Within r²SCAN, Sc6C2S (P-31m) is found to have a modulus of rigidity (G) of 35.5 GPa, a Young's modulus E of 92.7 GPa, a Poisson coefficient of 0.30, a calculated density of 3.17 g/cm3, a bulk modulus of elasticity of 78.4 GPa and a universal anisotropy index A^U of 6.2.

triclinic Mn₂NbV₃(PO₄)₆ (P1) was studied in r2SCAN+U, where its modulus of rigidity (G) equals 52.7 GPa, its Young's modulus E equals 140 GPa, its Poisson coefficient equals 0.33, its calculated density equals 3.40 g/cm3, its bulk modulus of elasticity equals 135 GPa and its universal anisotropy index A^U equals 0.24.

Within r²SCAN, Y3Si5 (Fdd2) is found to have a modulus of rigidity (G) of 60.9 GPa, a Young's modulus E of 148 GPa, a Poisson coefficient of 0.22, a calculated density of 4.19 g/cm3, a bulk modulus of elasticity of 87.4 GPa and a universal anisotropy index A^U of 0.22.

Within r²SCAN, trigonal HfNbGeC (P3̄m1) is found to have a modulus of rigidity (G) of 107 GPa, a Young's modulus E of 268 GPa, a Poisson coefficient of 0.26, a calculated density of 9.80 g/cm3, a bulk modulus of elasticity of 183 GPa and a universal anisotropy index A^U of 0.34.

Within r²SCAN, hexagonal ThZn₂ (P6/mmm) is found to have a modulus of rigidity (G) of 32.5 GPa, a Young's modulus E of 85.9 GPa, a Poisson coefficient of 0.32, a calculated density of 9.37 g/cm3, a bulk modulus of elasticity of 76.1 GPa and a universal anisotropy index A^U of 1.4.

rhombohedral LaInPO (R3̄m) was studied in r²SCAN, where its modulus of rigidity (G) equals 45.2 GPa, its Young's modulus E equals 115 GPa, its Poisson coefficient equals 0.27, its calculated density equals 5.66 g/cm3, its bulk modulus of elasticity equals 81.7 GPa and its universal anisotropy index A^U equals 0.19.

hexagonal Rb₂Se₂ (P6̄2m) was studied in r2SCAN+rVV10, where its modulus of rigidity (G) equals 7.7 GPa, its Young's modulus E equals 20.0 GPa, its Poisson coefficient equals 0.30, its calculated density equals 3.58 g/cm3, its bulk modulus of elasticity equals 16.3 GPa and its universal anisotropy index A^U equals 0.48.

Within r²SCAN, CuAg3 (P4/nmm) is found to have a modulus of rigidity (G) of 30.6 GPa, a Young's modulus E of 84.2 GPa, a Poisson coefficient of 0.38, a calculated density of 10.2 g/cm3, a bulk modulus of elasticity of 113 GPa and a universal anisotropy index A^U of 1.7.

L12 TiPt₃ (Pm3̄m) was studied in r²SCAN, where its modulus of rigidity (G) equals 119 GPa, its Young's modulus E equals 308 GPa, its Poisson coefficient equals 0.30, its calculated density equals 17.4 g/cm3, its bulk modulus of elasticity equals 259 GPa and its universal anisotropy index A^U equals 0.37.

Within r²SCAN, ScZrCSe (P-3m1) is found to have a modulus of rigidity (G) of 100 GPa, a Young's modulus E of 243 GPa, a Poisson coefficient of 0.21, a calculated density of 5.73 g/cm3, a bulk modulus of elasticity of 140 GPa and a universal anisotropy index A^U of 0.01.

triclinic Mn(O₂)F₄ (P1̄) was studied in r2SCAN+rVV10, where its modulus of rigidity (G) equals 11.9 GPa, its Young's modulus E equals 30.7 GPa, its Poisson coefficient equals 0.29, its calculated density equals 3.08 g/cm3, its bulk modulus of elasticity equals 16.7 GPa and its universal anisotropy index A^U equals 6.8.

cubic ScPt₇ (Fm3̄m) was studied in r²SCAN, where its modulus of rigidity (G) equals 70.5 GPa, its Young's modulus E equals 193 GPa, its Poisson coefficient equals 0.37, its calculated density equals 18.8 g/cm3, its bulk modulus of elasticity equals 242 GPa and its universal anisotropy index A^U equals 0.28.

Within r²SCAN, SrCu2Sn2 (C2/m) is found to have a modulus of rigidity (G) of 34.3 GPa, a Young's modulus E of 86.7 GPa, a Poisson coefficient of 0.27, a calculated density of 6.72 g/cm3, a bulk modulus of elasticity of 60.6 GPa and a universal anisotropy index A^U of 0.77.

When Nd3CuGeS7 (P63) is measured, the density is 5.123 g/cm³ (hexagonal, X-ray density from lattice parameters). Nd3CuGeS7 (P63) was studied in r²SCAN, where its modulus of rigidity (G) equals 36.1 GPa, its Young's modulus E equals 92.3 GPa, its Poisson coefficient equals 0.28, its calculated density equals 5.00 g/cm3, its bulk modulus of elasticity equals 69.2 GPa and its universal anisotropy index A^U equals 0.19.

cubic Sc₄Ru₇Ge₆ (Im3̄m) was studied in r²SCAN, where its modulus of rigidity (G) equals 84.2 GPa, its Young's modulus E equals 218 GPa, its Poisson coefficient equals 0.29, its calculated density equals 8.24 g/cm3, its bulk modulus of elasticity equals 175 GPa and its universal anisotropy index A^U equals 0.00.

Within r2SCAN+U, rhombohedral Ca₄MnF₁₀ (R3̄m) is found to have a modulus of rigidity (G) of 41.6 GPa, a Young's modulus E of 109 GPa, a Poisson coefficient of 0.31, a calculated density of 3.44 g/cm3, a bulk modulus of elasticity of 93.5 GPa and a universal anisotropy index A^U of 0.66.